r2SCAN predicts that Si on Al's site next to a vacancy of O in alpha-Al2O3 in R-3c (in its lowest form at each charge) (remark: not checked against measurements) has a transition level above valence band (-1/-2) of 6.02 eV, a pressure coefficient of the transition level's height above the valence band (-1/-2) of 33 meV/GPa and a pressure coefficient of the transition level's depth below the conduction band (-1/-2) of 17 meV/GPa.

PBEsol on rescaled r²SCAN geometries predicts that an unsupported 1.13-nm-thick nanosheet with (110) faces, made of Al2Cu in I4/mcm, #140 (11-atomic-layer slab, both surfaces Al-terminated, unrelaxed spacing of 0.77 Å to the subsurface Cu layer, T = 300 K, transport along [1-1-1]) (remark: not checked against measurements) has a ballistic conductance per width of 13.2 G₀/nm, a ballistic conductance per cross-sectional area of 0.900 ×10¹⁵ S/m², a ratio to the bulk's ballistic conductance per area of 0.916 and a ratio to the bulk's conductivity (at the same constant relaxation time) of 0.807.

transition-state theory on rev-vdW-DF2//r²SCAN+rVV10 gives the reaction SiHCl3 → SiCl3* + H* on dried amorphous SiO2, with strained, exposed Si and 1.4 free OH per nm² (1.45 nm² cell, gas at 10 Pa) (remark: this method missed its lab check on sticking probabilities; one patch of a glass that a learned potential made; the slab has a lower form) a Arrhenius activation energy of the reaction from the adsorbed state (250 °C) of 0.68 eV, a log10 of the rate constant of the reaction from the adsorbed state in s⁻¹ (250 °C) of 5.1, a log10 of the reverse rate constant in s⁻¹ (250 °C) of -2.9 and a log10 of the forward rate per site in s⁻¹, ignoring the reverse reaction (250 °C) of -2.8.

r2SCAN gives a-Ga-Zn-O (Ga:Zn = 1:1) containing an H_i defect (realization no. 7 of the 162-atom cell, electron chemical potential at the CBM, atomic reference ½H2) (remark: a learned potential made the glass; the activation energy is too high, to judge by measurements) a lowest formation energy plus long-range migration barrier (charge +1) of 0.60 eV.

r²SCAN-D4//ωB97X-D3(BJ) gives the gas-phase ion-pair formation e⁻ + AlCl(NEtMe) → Al(NEtMe)⁺ + Cl⁻ + e⁻ (remark: not checked against measurements) a thermochemical threshold energy at 0 K of 7.68 eV.

HSE06 (partly with r²SCAN force constants) + T-matrix and Boltzmann transport gives a substitutional Ti dopant (Ti_Si) in diamond cubic Si in Fd-3m, #227 (neutral point defects, number density 1·10²⁰ cm⁻³) (remark: the same calculation in r2SCAN missed its lab check; from a small supercell, whose images affect the defect strongly) a mean phonon-defect scattering rate (1 THz) of 0.38 ns⁻¹, a mean phonon-defect scattering rate (1.5 THz) of 2.3 ns⁻¹, a mean phonon-defect scattering rate (2 THz) of 10 ns⁻¹, a mean phonon-defect scattering rate (3 THz) of 290 ns⁻¹, a mean phonon-defect scattering rate (4 THz) of 210 ns⁻¹ and a mean phonon-defect scattering rate (6 THz) of 130 ns⁻¹.

RPBE//rev-vdW-DF2 gives SiI2 adsorbed on Si-terminated C54-TiSi2(111) (remark: the same calculation in rev-vdW-DF2 missed its lab check on binding energies; some starts fell apart, so it may be short-lived) a harmonic free energy of adsorption at 10 Pa (200 °C) of 0.02 eV, a harmonic free energy of adsorption at 10 Pa (300 °C) of 0.29 eV and a harmonic free energy of adsorption at 10 Pa (400 °C) of 0.55 eV.

PBEsol ΔSCF on r²SCAN+rVV10 geometries gives an O atom (in C3H8AlO2; bonded to C and Al, and to Ga of the surface) of the adsorbed product of the step O-AlMe(OiPr)* + H2O → O-Al(OH)(OiPr)* + CH4 (earlier: AlMe2(OiPr) monomer binds at O-H and loses Me as CH4) on amorphous InGaZnO4 bearing 6.9 OH groups per square nanometer (at a coverage of 0.86/nm²) (remark: its lab check passed, but had no case like this; one small patch, and a learned potential made the glass; the surface is metastable, as it has a lower form; the product may have lower forms) a core-level O 1s binding energy (from the vacuum level of the adsorbate-free surface, calibrated to one measured line) of 537.12 eV and a core-level O 1s binding-energy shift (relative to the substrate's own line) of 2.48 eV.

ωB97M-V/SMD//B3LYP-D4 predicts that neutral aqueous hydrolysis of the Si–N linkage in a Si(OSiH3)2(OH)-NHSiH3 cluster representing silicon oxynitride (model with 3 extra explicit waters, reacting associatively in pure water) (remark: this method missed its lab check; the change with temperature is unreliable; ωB97M-V's Si-N barriers are far below those from measured etch rates) has a Gibbs energy barrier at 80 °C (largest rise from the reactants or any minimum reached first) of 94.5 kJ/mol, a log10 of the Eyring rate per bond in s⁻¹ (80 °C, in pure water) of -1.1, a Gibbs energy barrier at 160 °C (largest rise from the reactants or any minimum reached first) of 111.2 kJ/mol and a log10 of the Eyring rate per bond in s⁻¹ (160 °C, in pure water) of -0.5.

ωB97M-V//PBE0-D3(BJ) predicts that the gas-phase reaction GaH3 → GaH + H2 (remark: not checked against measurements) has an activation enthalpy at 298 K (one step) of 239.9 kJ/mol, a Gibbs energy of activation at 298 K and 1 bar (one step) of 235 kJ/mol, a Gibbs energy of activation at 500 K and 1 bar (one step) of 232 kJ/mol and a Gibbs energy of activation at 700 K and 1 bar (one step) of 228 kJ/mol.

optB88-vdW//rev-vdW-DF2 gives the H-transfer step from adsorbed CHNH to the Ru(0001) surface, CHNH* → CNH* + H* (remark: not checked against measurements) a reaction energy (each species adsorbed separately) of 0.09 eV.

B3LYP-D4/C-PCM predicts that the second transition state in the aqueous cleavage of the Si-O bond of Si(OSiH3)2(OH)-OH (a cluster model of SiO2) by HF (3 further explicit waters, etchant at 1 mol/L, associative path; at this point: 2 H transfers) has a Si-O distance (bond to the leaving group) of 1.779 Å and a magnitude of the imaginary frequency of 424 cm-1.

r2SCAN gives magnesium-doped Hf0.5Zr0.5O2, monoclinic P21/c polymorph, 3.12% cation-site substitution, 1.56% of O sites vacant as compensation (coherent with the (111) plane of the polar phase at +2% biaxial strain, in its own most stable orientation, one SQS supercell (Zr16Hf15MgO63)) (remark: not checked against measurements) an energy relative to the polar Pca21 film of -14.7 meV per formula unit.

r²SCAN+rVV10 gives the reaction Hf* + 4 F* + 4 HBr(g) → Hf vacancy + HfBr4(g) + 4 HF(g) at a top Hf atom (originally bonded to 5 F and 1 O) on non-crystalline HfO2 with 6.7 F atoms per square nanometre (cell area 1.19 nm²) (remark: this method missed its lab check on which materials etch; one patch of a glass that a learned potential made; the surface is metastable, as it has a lower form) an overall reaction energy per atom removed of 5.07 eV.

dielectric-dependent range-separated hybrid r²SCAN gives substitutional Zr at the N site in a freestanding β-ZrNCl monolayer (remark: an unsure charge correction; such values missed their lab check) a transition level above valence band (-1/-2) of 4.02 eV, a transition level below conduction band (-1/-2) of -0.14 eV and a transition level relative to the vacuum level (-1/-2) of -3.95 eV.

ωB97M-V//ωB97X-D3(BJ) gives the gas-phase dissociation GaFI⁻ → GaI⁻ + F (remark: not checked against measurements) a dissociation energy at 0 K of 5.86 eV.

PBE0-D3(BJ)//ωB97X-D3(BJ) predicts that dissociative electron capture by gaseous HfHCl2 to give HfCl2 + H⁻ (remark: not checked against measurements) has a thermochemical threshold energy at 0 K of 2.43 eV.

CCSD(T)//ωB97X-D3(BJ) predicts that the gas-phase dissociative electron attachment e⁻ + BCl3(PH3) → BCl2(PH3)⁻ + Cl (remark: not checked against measurements) has a thermochemical threshold energy at 0 K of 3.44 eV.

HSE06 predicts that a Hf atom (bonded to 4 O at 1.94 to 2.11 Å; 2.0 Å from the defect's centre; 0.7 Å into the amorphous HfO2 from the interface) at an O vacancy (charge 0; 1.0 Å into the amorphous Al2O3 from the interface) in a stack of amorphous HfO2 on amorphous Al2O3 (remark: one small model of the interface) has an intrinsic-atomic-orbital (IAO) charge of Hf (ground state) of 1.46 e.

r²SCAN+rVV10 predicts that an unsupported 8-cation-layer (001) slab cleaved from ferroelectric o-ZrO2 (Pca21) (c as polar axis, both surfaces F-substituted, each with 2 × (2 F for one O) per 27 Å², P+ and P− faces as cut) (remark: not checked against measurements; the film left that phase as it relaxed, and what it became depends on the search) has an excess energy per surface area (mean of both faces, relative to the crystal and free HF and H2O at 0 K) of -1.410 J/m², an energy relative to the bulk monoclinic (P21/c) phase and free HF and H2O at 0 K of -258.9 meV per cation and a vacuum level at the polarization's positive face minus that at its negative face of 0.01 eV.

scalar-relativistic ωB97M-V predicts that an isolated pair of neutral Cu and Zr atoms (lowest electronic state found, relative to the separate atoms) (remark: not checked against measurements) has an interaction energy (0.6 Å apart) of 1021.5 eV, an interaction energy (0.7 Å apart) of 552.7 eV, an interaction energy (0.8 Å apart) of 313.3 eV, an interaction energy (0.9 Å apart) of 186.5 eV, an interaction energy (1 Å apart) of 114.8 eV and an interaction energy (1.1 Å apart) of 71.72 eV.

harmonic transition-state theory on rev-vdW-DF2 predicts that the reaction of adsorbed Ta(CH3) with adsorbed H to give adsorbed Ta and adsorbed CH4 on the Al-terminated (110) surface of Al3Ta (remark: this method missed its lab check on barriers; the saddle is only one stage's, and another may be higher; DFT didn't follow the whole path) has a log10 of the backward rate constant in s⁻¹ (300 °C, per site at unit coverages) of 7.2.

r2SCAN gives oxygen at the Σ11 (332)[1-10] symmetric tilt boundary of body-centered cubic Mo (one segregated atom for every 0.93 nm² of boundary) (remark: only its sign was checked against measurements) a Rice-Wang change in the work of separation per solute atom (negative if embrittling) (solute left where the cleavage finds it) of -1.06 eV and a change in the work of separation per area (solute left where the cleavage finds it) of -0.18 J/m².

PBEsol on rescaled r²SCAN geometries predicts that a freestanding [110]-oriented nanowire, 0.98 nm in diameter, of NTi in Fm-3m, #225 (modeled as a periodic Ti12N12 cell of 24 atoms) (remark: not checked against measurements) has an excess energy over the bulk crystal (0 K) of 0.712 eV/atom and an excess energy per nominal surface area (0 K) of 3.00 J/m².

optB88-vdW on rev-vdW-DF2 geometries predicts that an ordered monolayer of the carboxylic acid C3H6O2 (R-COOH → RCOO* + ½ H2, R = ethyl) on clean W(110) (4.72 × 10¹⁴ molecules/cm², 1 per cell) (remark: not checked against measurements) has a reaction energy per molecule (from the uncoated surface and the gas, negative if favourable) of -2.46 eV.

LC-ωPBE-D3(BJ)/SMD//B3LYP-D4 predicts that Si–O bond cleavage in SiF3-OSi(OH)3 (a cluster model of SiO2) by H3PO4 together with H3O⁺ in aqueous solution (extra explicit H2O: 3, etchant: 1 mol/L, preassociated, mechanism: associative) (remark: this method missed its lab check; in ωB97M-V/SMD it lies below a neighboring minimum, so is no barrier from that side; a structure keeps a stray imaginary mode; the vibrations don't confirm a saddle) has a Gibbs energy of the third transition state relative to the separated reactants (H transfer, 25 °C) of 28.9 kJ/mol.

PBEsol ΔSCF on r²SCAN+rVV10 geometries gives a surface Al atom (bonded to 6 Ni and 4 Al, and to Co of the adsorbate; level with the adsorbate-free surface's top heavy atom) beside intact adsorbed Co(CO)3(NO) on bare NiAl(110) surface (at a coverage of 1.08/nm²) (remark: its lab check passed, but had no case like this) a core-level Al 2p3/2 binding-energy shift (relative to the substrate's own line) of 0.01 eV.

r²SCAN+rVV10 on rescaled r²SCAN geometries gives F trapped at a vacancy in Ag in Fm-3m (remark: not checked against measurements; it has a very soft mode at the vacancy, so its vibrations are rough) a log10 of the vacancies per host atom needed to trap half of the F (100 °C) of -21.8, a log10 of the vacancies per host atom needed to trap half of the F (400 °C) of -13.2 and a log10 of the vacancies per host atom needed to trap half of the F (800 °C) of -9.3.

PBEsol predicts that CuSe in Cmcm (r2SCAN structure, axes a < b < c) has a product ρλ of resistivity and mean free path (constant mean free path, along a) of 16.3 ×10⁻¹⁶ Ω m², a product ρλ of resistivity and mean free path (constant mean free path, along b) of 18.7 ×10⁻¹⁶ Ω m², a product ρλ of resistivity and mean free path (constant mean free path, along c) of 118 ×10⁻¹⁶ Ω m² and a product ρλ of resistivity and mean free path (constant mean free path, from the conductivity's mean over directions) of 24.3 ×10⁻¹⁶ Ω m².

PBEsol (partly with r²SCAN force constants) + T-matrix and Boltzmann transport predicts that Br on the C site (Br_C) in 3C-CSi (charge state +3, free-carrier scattering neglected) (remark: the same calculation in r2SCAN missed its lab check on dopants that give free carriers; the defect's scattering is probably a little low; may not be converged in the phonon mesh; from a small supercell, whose images affect the defect strongly) has a threshold defect concentration (lowering the lattice thermal conductivity at 300 K by 10%) of 1.8e+18 cm⁻³ and a threshold defect concentration (lowering the lattice thermal conductivity at 300 K by 50%) of 4.5e+19 cm⁻³.

r2SCAN gives an In atom (bonded to 5 O; 2.55 Å from the defect) at interstitial H (charge -1; as a hydroxyl; nearest metals In at 2.6 Å, In at 2.7 Å, In at 2.9 Å, In at 2.9 Å and Ga at 3.2 Å) in amorphous phase of In-Ga-Zn-O with 3:2:1 cation stoichiometry (remark: not checked against measurements; a learned potential made the glass; it may ionize in a larger cell; metals trap two of the electrons, and in HSE06 such forms are almost never as stable as charge +1; without the cell's charged background, about 0.2 eV higher per unit of positive charge; with the core hole its sign may differ) an initial-state In 1s binding-energy shift (relative to its element's mean in the defect-free film) of 0.26 eV and an initial-state In 1s binding-energy shift (relative to the same atom without the defect) of 0.04 eV.

ωB97X-D3(BJ) gives gaseous YH3⁺ (doublet, rearranged, cation of: yttrium trihydride) a shortest Y-H distance of 1.913 Å.